compound & symmetry & system & theory & remark & result \\
\hline
tetragonal Ga$_2$CuIr$_2$FeHf$_2$ & P$\bar{4}$m2 & - & PBEsol & doubtful: the k-mesh, or the interpolation on it, may be too coarse & lattice constant a 4.326 Å; lattice constant c 6.293 Å \\
hexagonal tantalum cobalt germanide TaCo$_6$Ge$_6$ & P6/mmm & (10$\bar{1}$1)-oriented surface, 11.2 Å slab & HISS & - & work function 5.11 eV \\
trigonal Sc$_2$Rh$_3$Ga intermetallic & P$\bar{3}$m1 & (10$\bar{1}$0)-oriented surface, 3.8 Å slab & HSE06 & - & density of states within about 0.2 eV of the Fermi level 0.299 states/eV per atom \\
tetragonal Ti$_2$Rh$_3$ intermetallic & I4/mmm & (001)-oriented surface, 14.9 Å slab & r2SCAN+rVV10 & doubtful: it includes the strain energy of another functional's geometry & surface energy 2.02 J/m² \\
C15 NbCr2 & Fd-3m & Pb substituting for Nb, 1 in 8 & LAK & - & density of states within about 0.4 eV of the Fermi level 0.818 states/eV per atom \\
trigonal hafnium zirconium bismuth arsenide Hf$_3$ZrBi$_2$As$_2$ & P3m1 & - & WC & - & density of states within about 0.2 eV of the Fermi level 0.263 states/eV per atom \\
monoclinic potassium niobium oxide KNbO$_3$ & Pm & Zr$_{\mathrm{K}}$ center, 1 in every 6 substituted & r2SCAN-L & doubtful: it includes the strain energy of another functional's geometry & substitution energy 0.23 eV \\
cubic ytterbium boride YbB$_{12}$ & Fm$\bar{3}$m & (001)-oriented surface, 3.7 Å slab & r²SCAN & - & surface energy 3.76 J/m² \\
monoclinic iron arsenide FeAs$_4$ & C2/m & - & PBEsol & - & elastic Debye temperature 428.5 K \\
monoclinic CoNi$_2$ intermetallic & C2/c & (100)-oriented surface, 8.0 Å slab & r²SCAN & - & net moment 1.12 μB per atom \\
hexagonal strontium calcium nickel silicide SrCaNiSi$_3$ & P$\bar{6}$2m & - & PBEsol & - & energy of formation -0.55 eV per atom \\
Ba6IrO2 & C2/m & (010) surface, 6.5 Å film & PBEsol & - & work function 2.12 eV \\